Simulation summary

- cyclo[CH2CH2CH2CH2CHCH]/tetragonal MoSi2(110), Mo/Si termination: r2SCAN+rVV10//rev-vdW-DF2 (remark: the same calculation in rev-vdW-DF2 missed its lab check) chemisorption or physisorption energy (negative if bound) -1.53 eV, formation energy with CH4(g) and H2(g) as reference states 4.39 eV
- BF3 adsorption on chlorinated rutile-phase TiO2(110) (2.6 Cl_t and 2.6 Cl_br per nm²), molecular adsorption, coverage 0.87 nm⁻²: r2SCAN+rVV10 (remark: not checked against measurements; depends on the slab's thickness) E_slab+ads − E_slab − E_ads,free -0.89 eV
- Al(acac)(CH3)2 adsorbed on Mo(111), acac: acetylacetonate: rev-vdW-DF2 (remark: this method missed its lab check) chemisorption or physisorption energy (negative if bound) -3.43 eV, formation energy referenced to solid Al and gas-phase CH4, H2O and H2 1.25 eV
- Co(acac)3 adsorbed on Co/Si-terminated CoSi(100) precovered with 1.3 acac per nm², 1.56 nm² cell, acac: acetylacetonate: RPBE//rev-vdW-DF2 (remark: the same calculation in rev-vdW-DF2 missed its lab check on clean surfaces) chemisorption or physisorption energy (negative if bound) 0.41 eV
- Al(C2H5)3 adsorbed on Al-terminated RuAl(100) precovered with 11.2 F per nm², 1.07 nm² cell: rev-vdW-DF2 (remark: this method missed its lab check on clean surfaces; the layer rearranges into a higher form than its reference, and a lower one may exist; it may split as it lands) chemisorption or physisorption energy (negative if bound) -1.48 eV
- Al(iPr-amd)I2 adsorbed on Al/Cu-terminated θ-CuAl2(101), iPr-amd: N,N'-diisopropylacetamidinate: r2SCAN+rVV10//rev-vdW-DF2 (remark: the same calculation in rev-vdW-DF2 missed its lab check; some starts fell apart, so it may be short-lived) chemisorption or physisorption energy (negative if bound) -1.51 eV, energy of formation from Al(s), CH4(g), NH3(g), HI(g) and H2(g) 2.47 eV
- ZnEt2 adsorbed on bare α-Al2O3(1-102), molecular adsorption, coverage 0.82 nm⁻²: rev-vdW-DF2//r2SCAN+rVV10 (remark: not checked against measurements) E_slab+ads − E_slab − E_ads,free -1.25 eV
- NH2 adsorbate on a clean TaC(100) substrate, molecular adsorption, coverage 0.78 nm⁻²: r2SCAN+rVV10 (remark: this method missed its lab check) E_slab+ads − E_slab − E_ads,free -3.13 eV
- benzene adsorbed on bare monoclinic HfO2(-111), molecular adsorption, coverage 0.76 nm⁻²: RPBE-D3//r2SCAN+rVV10 E_slab+ads − E_slab − E_ads,free -0.77 eV
- clean monoclinic ZrO2(-111) substrate after CF3 adsorption, molecular adsorption, coverage 0.75 nm⁻²: HSE06-D3//r2SCAN+rVV10 (remark: not checked against measurements; at best metastable, as a reacted form is lower in r2SCAN+rVV10) E_slab+ads − E_slab − E_ads,free -1.47 eV
- RuCp2 adsorbed on InP(100)-(2×2), ending in P dimers with one H each, molecular adsorption, coverage 0.72 nm⁻²: RPBE-D3//r2SCAN+rVV10 (remark: not checked against measurements) E_slab+ads − E_slab − E_ads,free -0.64 eV
- NbI5 on the Si-terminated (10-12) surface of NbSi2 precovered with 5.2 I/nm², slab cell with a surface area of 1.53 nm²: optB88-vdW//rev-vdW-DF2 (remark: the same calculation in rev-vdW-DF2 missed its lab check on clean surfaces; it may split as it lands) chemisorption or physisorption energy (negative if bound) -1.28 eV
- adsorbed Rh(CH2CHCH2)(CO)2 on Rh(211) with preadsorbed H at 11.2 atoms/nm², slab cell with a surface area of 1.07 nm²: RPBE//rev-vdW-DF2 (remark: the same calculation in rev-vdW-DF2 missed its lab check on clean surfaces) chemisorption or physisorption energy (negative if bound) -1.12 eV
- RuO4 adsorbate on a clean In0.5Ga0.5As(110) substrate, molecular adsorption, coverage 0.69 nm⁻²: HSE06-D3//r2SCAN+rVV10 (remark: the same calculation in r2SCAN+rVV10 missed its lab check; the alloy is an ordered stand-in; a bond of the surface opens) E_slab+ads − E_slab − E_ads,free -3.49 eV
- AlCl3 on the Al/Ir-terminated (110) surface of IrAl at an initial Cl coverage of 7.8 atoms nm⁻², slab cell with a surface area of 1.02 nm²: optB88-vdW//rev-vdW-DF2 (remark: the same calculation in rev-vdW-DF2 missed its lab check on clean surfaces; an adsorbed state may be short-lived; it may split as it lands) chemisorption or physisorption energy (negative if bound) 0.95 eV, coverage-induced change in adsorption energy from the clean surface (positive if weaker) 3.03 eV
- SiH4 on the Si-terminated TiSi2(111) slab (Strukturbericht C54, initial I adatom density 5.9 per nm²), slab cell with a surface area of 1.36 nm²: optB88-vdW//rev-vdW-DF2 (remark: the same calculation in rev-vdW-DF2 missed its lab check on clean surfaces; the layer has a lower arrangement that the search missed) chemisorption or physisorption energy (negative if bound) -0.35 eV
- HCN on the Si-precovered (14.5 atoms nm⁻²), Si-terminated tetragonal WSi2(112) surface, slab cell with a surface area of 1.24 nm²: r2SCAN+rVV10//rev-vdW-DF2 (remark: the same calculation in rev-vdW-DF2 missed its lab check on clean surfaces; an adsorbed state may be short-lived; the search may have missed a lower arrangement of the layer) chemisorption or physisorption energy (negative if bound) -1.93 eV
- WCl5/hydroxylated bixbyite Y2O3(111), bridging OH density 3.1 nm⁻², molecular adsorption, coverage 0.52 nm⁻²: r2SCAN+rVV10 (remark: not checked against measurements; at best metastable, as a reacted form is lower in r2SCAN+rVV10; a bond of the surface opens) E_slab+ads − E_slab − E_ads,free -4.13 eV
- CH3CH(CH3)CH3* on Al-terminated NiAl(100): RPBE//rev-vdW-DF2 (remark: the same calculation in rev-vdW-DF2 missed its lab check) chemisorption or physisorption energy (negative if bound) 0.17 eV, formation energy with CH4(g) and H2(g) as reference states 2.54 eV
- SiH3NMe2 on the bare ZrN(100) surface, molecular adsorption, coverage 0.73 nm⁻²: rev-vdW-DF2 (remark: the same calculation in r2SCAN+rVV10 missed its lab check) E_slab+ads − E_slab − E_ads,free -1.88 eV
- SiMe3Cl adsorbed on bare WC(0001), ending in W, molecular adsorption, coverage 1.14 nm⁻²: r2SCAN+rVV10 (remark: this method missed its lab check; at best metastable, as a reacted form is lower in r2SCAN+rVV10) E_slab+ads − E_slab − E_ads,free -0.75 eV
- N2 adsorbed on Ru(0001) with a precoverage of 2.9 PF3 nm⁻², slab cell with a surface area of 1.02 nm²: RPBE//rev-vdW-DF2 (remark: the same calculation in rev-vdW-DF2 missed its lab check on clean surfaces) chemisorption or physisorption energy (negative if bound) -0.29 eV, coverage-induced change in adsorption energy from the clean surface (positive if weaker) 0.02 eV
- N2 on bare TiN(111) (Ti termination), molecular adsorption, coverage 1.08 nm⁻²: vdW-DF2 (remark: the same calculation in r2SCAN+rVV10 missed its lab check; the program warned about an electronic state) E_slab+ads − E_slab − E_ads,free -2.64 eV
- SiH3(NiPr2) adsorbed on hydroxylated bixbyite In2O3(111), with 3.4 bridging OH per nm², coverage 0.56 per nm², intact: rev-vdW-DF2//r2SCAN+rVV10 (remark: not checked against measurements; at best metastable, as a reacted form is lower in r2SCAN+rVV10; a bond of the surface opens) E_slab+ads − E_slab − E_ads,free -0.75 eV
- adsorbed atomic Cl on Al-terminated Al3Ta(110) precovered with 8.6 × 10¹⁴ C atoms/cm², slab cell with a surface area of 1.4 nm²: optB88-vdW//rev-vdW-DF2 (remark: the same calculation in rev-vdW-DF2 missed its lab check on clean surfaces; the surface itself rearranges; the layer rearranges into a lower form than its reference; the layer has a lower arrangement that the search missed; may include a further rebuilding of the surface) chemisorption or physisorption energy (negative if bound) -4.82 eV
- CH3CHCH2/Si-covered δ-Ni2Si(100) (b < a < c, Ni-terminated, 13.4 Si/nm²), slab cell with a surface area of 1.05 nm²: optB88-vdW//rev-vdW-DF2 (remark: the same calculation in rev-vdW-DF2 missed its lab check on clean surfaces; the surface itself rearranges) chemisorption or physisorption energy (negative if bound) -1.82 eV, coverage-induced change in adsorption energy from the clean surface (positive if weaker) -0.45 eV
- CH3C(CH2)CH3 adsorbed on Si-terminated Mo3Si(110) with 14.8 × 10¹⁴ atoms/cm² of predeposited Si, slab cell with a surface area of 1.35 nm²: RPBE//rev-vdW-DF2 (remark: the same calculation in rev-vdW-DF2 missed its lab check on clean surfaces; the surface itself rearranges; the layer rearranges into a higher form than its reference, and a lower one may exist; an adsorbed state may be short-lived; the layer has a lower arrangement that the search missed) chemisorption or physisorption energy (negative if bound) -0.50 eV
- NF3 on clean β-Si3N4(0001), molecular adsorption, coverage 0.67 nm⁻²: rev-vdW-DF2//r2SCAN+rVV10 (remark: not checked against measurements; the surface is metastable, as it has a lower form; at best metastable, as a reacted form is lower in r2SCAN+rVV10) E_slab+ads − E_slab − E_ads,free -0.46 eV
- ruthenocene on a clean silver (111) surface, molecular adsorption, coverage 0.87 nm⁻²: vdW-DF2 (remark: the same calculation in r2SCAN+rVV10 missed its lab check) E_slab+ads − E_slab − E_ads,free -0.44 eV
- O2 adsorbed on Ge(111), with one H on each top Ge atom, coverage 0.80 per nm², intact: rev-vdW-DF2//r2SCAN+rVV10 (remark: not checked against measurements; at best metastable, as a reacted form is lower in r2SCAN+rVV10) E_slab+ads − E_slab − E_ads,free -0.07 eV
- MgCp2 adsorbed on bare Cu2O(111), molecular adsorption, coverage 0.81 nm⁻²: HSE06-D3//r2SCAN+rVV10 (remark: not checked against measurements; partly dissociated, with a bond stretched by over 18%; a bond of the surface opens) E_slab+ads − E_slab − E_ads,free -2.69 eV
- EtOH adsorbed on bare tetragonal W2N(001), of the β-Mo2N type, molecular adsorption, coverage 0.68 nm⁻²: r2SCAN+rVV10 (remark: this method missed its lab check; the surface is metastable, as it has a lower form) E_slab+ads − E_slab − E_ads,free -1.33 eV